DFT results

We ran DFT-LDA on MnRh2S4 in I41/amd and found that its largest atomic spin magnetic moment is 3.931 μB.
We ran r²SCAN+D3(BJ) on an ultrathin sheet of monoclinic TaSn2S2Se4 in C2/m (2 monolayers) and found that its work function φ is 5.42 eV.
When a neutral Sc vacancy in Sc3ZrO in Pm-3m (40-atom cell) is calculated with r2SCAN meta-GGA, the average outward displacement of the defect's nearest neighbors is 0.162 Å and the displacement d_max of the most displaced host atom is 0.162 Å.
When the rhombohedral rubidium calcium chloride (11-20) surface in R3c (3.8 Å thick film) is calculated with HSE06 hybrid DFT, the theoretical VBM–CBM gap is 5.75 eV.
When trigonal Sc6SnPbS in P3m1 is calculated with HSE06 hybrid DFT (remark: doubtful: it includes the strain energy of another functional's geometry), the E_mix (ref. Sc6Sn2S and Sc6Pb2S, both P-3m1) is 0.519 meV per atom.
We ran r2SCAN meta-GGA on the tetragonal germanium (1 0 0) surface in P4_32_12 (slab thickness 11.9 Å, H-passivated) and found that its ionization potential is 5.08 eV.
When a neutral vacant niobium site in hexagonal NbPtGe in P-6m2 (supercell size: 36 atoms, reference: pure elements) is calculated with rev-vdW-DF2 (remark: doubtful: it includes the strain energy of another functional's geometry), the defect formation enthalpy ΔHf is 0.38 eV.
When the tetragonal TiPd4 (0 0 1) surface in I4/m (3.8 Å thick film) is calculated with r²SCAN+SOC, the work function φ is 4.59 eV.
We ran r2SCAN meta-GGA on Mg4La3Sc in P4/mmm and found that its near-Fermi-level density of states (DOS, window half-width ≈ 0.4 eV) is 1.019 states/eV per atom.
We ran HSE12 on the rhombohedral NaLuSe2 (11-20) surface in R-3m (10.0 Å thick film) and found that its theoretical VBM–CBM gap is 2.91 eV.
When the (11-20) surface of Co2Cu3Al2 in R3m (3.9 Å film) is calculated with DFT (PBEsol), the near-Fermi-level density of states (DOS, window half-width ≈ 0.2 eV) is 0.846 states/eV per atom, the degree of spin polarisation around EF is -36.82 % and the largest atomic spin magnetic moment is 1.888 μB.
We ran HSE06 hybrid DFT on Ta2Rh3 in Fdd2 and found that its near-Fermi-level density of states (DOS, window half-width ≈ 0.4 eV) is 0.448 states/eV per atom.
When rhombohedral NiAu4Sn10 in R-3m is calculated with MACE-MPA-0 (machine-learned potential), the arithmetic mean of the Voigt and Reuss shear moduli is 11.94 GPa, the isotropic Young's modulus in the Voigt–Reuss–Hill (VRH) scheme is 33.88 GPa, the elastic stiffness coefficient c11 is 86.86 GPa, the elastic stiffness coefficient c12 is 59.81 GPa, the elastic stiffness coefficient c13 is 65.04 GPa and the elastic stiffness coefficient c33 is 75.25 GPa.
When cubic spinel zinc gallate is calculated with HSE06 hybrid DFT, the theoretical largest gap near EF is 4.391 eV and the theoretical ε(lowest unoccupied) − ε(highest occupied) is 4.391 eV.
We ran HSE06 hybrid DFT on the orthorhombic BaPb4Se5 (0 1 0) surface in Immm (6.2 Å thick film) and found that its ionization potential is 4.53 eV.
We ran DFT (PBEsol) on Rh substituting for Ir in MgIrZn2 in I4/mmm (1 in 9) and found that its near-Fermi-level density of states (DOS, window half-width ≈ 0.4 eV) is 0.352 states/eV per atom.
We ran HSE06 hybrid DFT on a titanium dopant on a tantalum site in rhombohedral KLa2TaO6 in R3 (1 in every 4 substituted) and found that its energy of substitution is 2.86 eV.
When a nickel dopant on a platinum site in orthorhombic La2PtAuZn4 in Amm2 (1 in every 4 substituted) is calculated with WC (remark: doubtful: it includes the strain energy of another functional's geometry), the energy of substitution is 1.55 eV.
When a neutral vacant selenium site (site 3 of 4) in triclinic TlSbSe2 in P1 (supercell size: 32 atoms, reference: pure elements) is calculated with SCAN+rVV10 (remark: doubtful: it includes the strain energy of another functional's geometry), the defect formation enthalpy ΔHf is 1.47 eV.
When rhombohedral BaPtPd2Ga4 in R-3m is calculated with GAM, the near-Fermi-level density of states (DOS, window half-width ≈ 0.4 eV) is 0.430 states/eV per atom.
We ran optB88-vdW on HfZrIr2W2 in Imm2 (remark: doubtful: the cell and its end members may not have kept one structure) and found that its E_mix (ref. HfZrW4 and HfZrIr4, both F-43m) is -69.27 meV per atom.
When V substituting for Hf in Hf2TiS2Se4 in P-3m1 (1 in 8) is calculated with HSE06+D3(BJ), the net spin magnetic moment per cell is 1.551 μB and the largest atomic spin magnetic moment is 1.781 μB.
As measured, GeO2 (P42/mnm) has a band gap of 4.68 eV (rutile). We ran HSE06 hybrid DFT on rutile germania in P4_2/mnm and found that its theoretical largest gap near EF is 3.742 eV and its theoretical ε(lowest unoccupied) − ε(highest occupied) is 3.742 eV.
We ran rev-vdW-DF2 on rhombohedral ordered Hf0.25Zr0.75Se2 in R-3m and found that its arithmetic mean of the Voigt and Reuss shear moduli is 15.85 GPa, its isotropic Young's modulus in the Voigt–Reuss–Hill (VRH) scheme is 40.88 GPa, its elastic stiffness coefficient c11 is 109.3 GPa, its elastic stiffness coefficient c12 is 23.24 GPa, its elastic stiffness coefficient c13 is 9.46 GPa and its elastic stiffness coefficient c33 is 35.17 GPa.
We ran HISS on the antifluorite lithium oxide (3 1 1) surface (13.8 Å thick film) and found that its theoretical Eg^dir is 4.821 eV.
We ran HSE06 hybrid DFT on orthorhombic ScBiO4 in Cmmm and found that its volume is 12.7 A^3/atom.
We ran r2SCAN meta-GGA on Nb3Mo3AgAl in R3 and found that its near-Fermi-level density of states (DOS, window half-width ≈ 0.4 eV) is 1.006 states/eV per atom.
We ran MS0 on a germanium dopant on an antimony site in rhombohedral Y8Sb3Te4S in R-3m (1 in every 6 substituted) and found that its near-Fermi-level density of states (DOS, window half-width ≈ 0.4 eV) is 0.396 states/eV per atom.
When the monoclinic FeAsSe (1 0 0) surface in P2_1/c (10.7 Å thick film) is calculated with DFT (PBEsol), the EA is 4.72 eV.
We ran r²SCAN+SOC on the tetragonal Ta4Al5 (1 0 0) surface in I4/mmm (8.8 Å thick film) and found that its work function φ is 3.95 eV.
When tetragonal Hf4Bi7Sb in I-42m is calculated with OFR2, the formation energy from the elements is -0.13 eV atom⁻¹.
We ran DFT (PBEsol) on Ta2GaC in R3m and found that its near-Fermi-level density of states (DOS, window half-width ≈ 0.4 eV) is 0.314 states/eV per atom.